Simulation summary

According to GGA-PBEsol, the (102) surface of MgCu2Si2 (I4/mmm) has a work function of 4.28 eV.